CaMnTi2N4 (Cmcm, orthorhombic) by r2SCAN -> mean Bader charge (Ca) 1.46 e, mean Bader charge (Mn) 1.23 e, mean Bader charge (Ti) 1.95 e, mean Bader charge (N) -1.65 e
LaMg8 (I4/mmm, tetragonal) by r2SCAN -> energy of formation -0.03 eV per atom